With DFT-PBEsol, we obtain for a Ca(Ba) center in intermetallic BaGa3Al4 (P4/mmm) (1 in 4) a ΔE_sub of 0.60 eV. Calculations on a Ga(Cd) center in B1 CdO (1 in 16) with DFT-HSE06 yield a ΔE_sub of -1.08 eV. Calculations on a P(C) center in BiC2GeSc4 (P-6m2) (1 in 8) with MACE-MPA-0 (machine-learned potential) yield a ΔE_sub of -1.07 eV. Calculations on an As(S) center (site 3 of 3) in S3Se3Sn4Te2 (Pm) (1 in 6) with r2SCAN+rVV10 yield a ΔE_sub of 1.16 eV. With optPBE-vdW, we obtain for a P(S) center (site 2 of 4) in a sheet of Hf4S8Te2Zr (1 in 24) (remark: doubtful) a ΔE_sub of 1.88 eV. Calculations on a Mg(Cu) center in stannite CdCu2SnTe4 (1 in 8) with r2SCAN-L (remark: doubtful: it includes the strain energy of another functional's geometry) yield a ΔE_sub of -1.09 eV. Calculations on Fe substituting for Pt (site 5 of 5) in Pt5Se9Te (P1) (1 in 10) with r2SCAN+rVV10 yield a ΔE_sub of 0.81 eV. Calculations on a Pb(Sb) center (site 1 of 2) in scandium bismuth antimonide Sc8BiSb5 (I-4) (1 in 10) with TM (remark: doubtful: it includes the strain energy of another functional's geometry) yield a ΔE_sub of 1.21 eV. With DFT (LDA), we obtain for a Be(Zn) center in zinc telluride ZnTe (P6422) (1 in 12) (remark: doubtful: it includes the strain energy of another functional's geometry) a ΔE_sub of 0.27 eV. With rev-vdW-DF2, we obtain for a Bi(Pb) center (site 2 of 2) in lead cadmium telluride Pb4CdTe5 (C2/m) (1 in 12) (remark: doubtful: it includes the strain energy of another functional's geometry) a ΔE_sub of 0.87 eV. Calculations on a N(O) center in sodium barium bismuth oxide NaBa3BiO6 (R-3c) (1 in 24) with DFT-r2SCAN yield a ΔE_sub of 5.06 eV. Calculations on a Fe(Pt) center in CaF2-type Al2Pt (1 in 16) with DFT-HSE06 yield a ΔE_sub of 3.48 eV. With DFT-HSE06, we obtain for an As(Se) center (site 1 of 5) in ordered GeS0.125Se0.875 (Cm) (1 in 14) (remark: doubtful: it includes the strain energy of another functional's geometry) a ΔE_sub of 1.46 eV. With mBEEF, we obtain for a P(N) center (site 3 of 6) in scandium indium aluminum nitride Sc4In3AlN8 (Pmm2) (1 in 16) (remark: doubtful: it includes the strain energy of another functional's geometry) a ΔE_sub of 3.21 eV. Calculations on a Ge(Ga) center (next to 3 N and 1 P) in Al5Ga3N4P4 (Pm) (1 in 6) with r2SCAN+SOC yield a ΔE_sub of 1.39 eV. Calculations on a Sn(C) center in CMnO3 (P2/c) (1 in 6) with DFT (LDA) (remark: not the ground state; doubtful: it includes the strain energy of another functional's geometry) yield a ΔE_sub of 1.58 eV. With DFT-r2SCAN, we obtain for Cu substituting for In (site 2 of 2) in InSb-IV (Cmcm) (1 in 12) (remark: doubtful: the cells may differ in a second way, such as a distortion that only some of them made, so their differences needn't come from the stated change) a ΔE_sub of 1.18 eV. Calculations on Ta substituting for Mg in MgO2 (Pa-3) (1 in 8) with DFT (LDA) (remark: doubtful: it includes the strain energy of another functional's geometry) yield a ΔE_sub of -0.69 eV. With optPBE-vdW, we obtain for an Al(Ga) center in intermetallic Sc4RhPd2Ga (R-3m) (1 in 4) (remark: doubtful: it includes the strain energy of another functional's geometry) a ΔE_sub of 0.34 eV. Calculations on an In(Al) center in intermetallic Ca2MgAl3 (R-3m) (1 in 24) with SevenNet-0 (machine-learned potential) yield a ΔE_sub of -0.16 eV. Calculations on a Bi(In) center in antiperovskite InLa3O (1 in 8) with PET-OMAD-S (machine-learned potential) yield a ΔE_sub of -0.86 eV. Calculations on a Ti(Hf) center (site 1 of 2) in AsC2Hf4Te (P-6m2) (1 in 16) with r2SCAN+SOC (remark: doubtful: it includes the strain energy of another functional's geometry) yield a ΔE_sub of 0.29 eV. Calculations on a Cl(S) center (site 1 of 3) in Mo3S3Se5W (Pm) (1 in 6) with DFT (LDA) (remark: doubtful: it includes the strain energy of another functional's geometry) yield a ΔE_sub of 1.08 eV. With r2SCAN+SOC, we obtain for a P(Bi) center in BiGeSe2Y4 (P2/m) (1 in 4) (remark: doubtful: it includes the strain energy of another functional's geometry) a ΔE_sub of -2.02 eV. Calculations on Al substituting for Ti in corundum-type Ti2O3 (R-3c) (1 in 16) with SevenNet-0 (machine-learned potential) yield a ΔE_sub of 0.13 eV. Calculations on a Cd(Ge) center (site 1 of 2) in Ge (P43212) (1 in 48) with rVV10 (remark: doubtful: it includes the strain energy of another functional's geometry) yield a ΔE_sub of 1.16 eV. Calculations on Au substituting for Mn in MnAl6 (Cmcm) (1 in 4) with DFT-HSE06 yield a ΔE_sub of -0.65 eV. Calculations on a Be(Al) center in AlAs3Ga3P (Pc) (1 in 4) with DFT-HSE06 yield a ΔE_sub of 1.11 eV. Calculations on a vanadium-for-titanium substitution (site 2 of 2) in titanium tantalum carbide TiTaC2 (P2/m) (1 in 6) with PET-OMat-S (machine-learned potential) yield a ΔE_sub of 1.22 eV. With AM05, we obtain for Ga substituting for B (next to 1 C) in B6C (R-3m) (1 in 48) (remark: doubtful: it includes the strain energy of another functional's geometry) a ΔE_sub of 3.37 eV. With rVV10, we obtain for As substituting for Sb in Sb2STe2 (R-3m) (1 in 14) a ΔE_sub of 0.40 eV. Calculations on a Se(O) center in rhombohedral BaBiO3 (R-3) (1 in 18) with PBEsol+D3 (remark: doubtful: it includes the strain energy of another functional's geometry) yield a ΔE_sub of 2.77 eV.